First-principles data

r2SCAN+U gives RbTlMnF5 [Pmmm] a theoretical density of 4.85 g/cm^3 and a formation energy with respect to competing phases of -3 meV atom⁻¹. r²SCAN predicts that Rb3Na2Gd5O10 [P-1] has a theoretical density of 6.19 g/cm^3.